{"formula": "monoclinic NbCsO3", "sg": "#14", "xc": "r2SCAN meta-GGA", "bulk modulus [GPa]": 44}